When carbon substituting for nitrogen (next to 1 Hf, 4 Ti and 1 Zr) in tetragonal HfN5Ti3Zr in I4mm (with 20% carbon) is calculated with BEEF-vdW, the density of states within about 0.4 eV of the Fermi level is 0.381 states/eV per atom.